Calculated properties

Calculations on Li₆BaCu₃ in P6/mmm, No. 191 with DFT-r2SCAN yield a highest Γ-point phonon frequency without LO–TO splitting of 374 cm^-1, a minimum optical vibrational frequency of 35 cm^-1 and a frequency of Ba vibrating in phase with its periodic images of 42 cm^-1. With DFT-r2SCAN, we obtain for BaPd₂AuP in P4/nmm, No. 129 a highest Γ-point phonon frequency without LO–TO splitting of 299 cm^-1, a minimum optical vibrational frequency of 50 cm^-1 and a frequency of Ba vibrating in phase with its periodic images of 95 cm^-1.